SrLaRu2Ge2 (space group P4mm) by DFT (r2SCAN) → density of states N(E) averaged over approximately EF ± 0.2 eV 0.693 states/eV per atom